Simulation summary

r2SCAN+U run on RbBa2VF8 (P2/m) finished: distance to the next valence band of its spin = 0.00 eV, distance to the valence top of the other spin = 2.28 eV
r2SCAN+rVV10 run on Ba2PaBr8 (C2/m, No. 12) finished: distance to the next valence band of its spin = 1.92 eV, distance to the valence top of the other spin = 1.95 eV